DFT results

According to r2SCAN meta-GGA, Ir4Yb3Ge13 in Pm-3n has a spin contribution to the total magnetic moment with SOC of 0.18 μB per formula unit.
At the r2SCAN meta-GGA level, Pt2RhNi8 in C2/m shows an average Ni Bader charge of 0.18 e, an average Rh Bader charge of -0.31 e and an average Pt Bader charge of -0.56 e.
At the r2SCAN meta-GGA level, Zn5Mn2 in C2/c shows a mean Bader basin volume V_Bader of Mn of 13.2 Å^3 and a mean Bader basin volume V_Bader of Zn of 14.5 Å^3.
According to r2SCAN+rVV10, YCl3·6H2O in P2/c has an electron band mass of 0.50 m₀.
According to r2SCAN shifted to the HSE06 gap, Mn2CaAs2 in P-3m1 has a refractive index at 589 nm (E ⊥ c) of 3.55 and a refractive index along the c axis at 589 nm of 3.69.
At the r2SCAN+rVV10 level, InCa2LiCl6 in R3 shows an electron band mass of 1.10 m₀.
According to r2SCAN meta-GGA, PdTe in Fm-3m has a 4d-projected electron count per Pd site in the occupied bands of 9.3, a mean energy of the filled palladium 4d states measured from the Fermi level of -2.93 eV, a 5s-projected electron count per Te site in the occupied bands of 1.8, a mean energy of the filled tellurium 5s states measured from the Fermi level of -11.75 eV, a 5p-projected electron count per Te site in the occupied bands of 4.1 and a mean energy of the filled tellurium 5p states measured from the Fermi level of -3.60 eV.
According to r2SCAN meta-GGA, PtNi4W in F-43m has a μ_0M of 0.19 T and a Fermi-level spin polarization of 6 %.